Computed values

At the r²SCAN level, CaRh2P2 (calcium rhodium phosphide) (I4/mmm) (remark: metallic, and in good metals electrons carry most of the heat) shows an electronic thermal conductivity by Wiedemann Franz at 300 K of 12 W/(m K), a bulk over shear modulus of 1.87, a longitudinal sound speed of 6.17 km/s, a transverse sound speed of 3.45 km/s, a mean sound speed of 3.84 km/s, a Debye temperature of 458 K and a minimum lattice thermal conductivity of 1.2 W/(m K).